| Compound | Symmetry | Case | Functional | Result |
|---|---|---|---|---|
| Li₆O₂Te | Fmmm | no spin | DFT-HSE06 | calculated smallest direct band-gap energy E_g,dir 2.85 eV; volumetric mass density 2.56 g/cm^3 |
| Zn(OH)F | Cmc2₁ | - | DFT-HSE06 | calculated smallest direct band-gap energy E_g,dir 4.81 eV |